{"compound": "BiTa7V7ReO40", "space_group": "#1", "method": "r²SCANh", "magnetic moment [μB per atom]": 0.00}
{"compound": "gold aluminum selenide Au6AlSe2", "space_group": "#5", "method": "r2SCAN", "magnetic moment [μB per atom]": 0.00}
{"compound": "CsTi9Nb6N18", "space_group": "P-31m", "method": "r2SCAN", "magnetic moment [μB per atom]": 0.00}
{"compound": "MnCrHfO7", "space_group": "P-3", "method": "r²SCAN+U+rVV10", "remark": "the magnetic order is undecided", "magnetic moment [μB per atom]": 0.30}
{"compound": "SrNd2Al2O7", "space_group": "I4/mmm", "method": "HSE06", "remark": "4f moments left out", "magnetic moment [μB per atom]": 0.00}
{"compound": "Na2Mo6Se3S3", "space_group": "P-3", "method": "r²SCAN+rVV10", "magnetic moment [μB per atom]": 0.00}
{"compound": "RbZr5ON5", "space_group": "#11", "method": "r2SCAN", "magnetic moment [μB per atom]": 0.00}
{"compound": "actinium indium oxide AcInO3", "space_group": "#161", "method": "r2SCAN", "magnetic moment [μB per atom]": 0.00}
{"compound": "Rb2CdZnH2Te2", "space_group": "#26", "method": "r²SCAN+rVV10", "magnetic moment [μB per atom]": 0.00}
{"compound": "Sb2Te3", "space_group": "#62", "method": "r²SCAN+D4", "magnetic moment [μB per atom]": 0.00}
{"compound": "intermetallic PaPt3", "space_group": "#221", "method": "r2SCAN", "remark": "the magnetic order is undecided", "magnetic moment [μB per atom]": 0.26}
{"compound": "AgSbSe2", "space_group": "#123", "method": "r²SCAN+rVV10", "magnetic moment [μB per atom]": 0.00}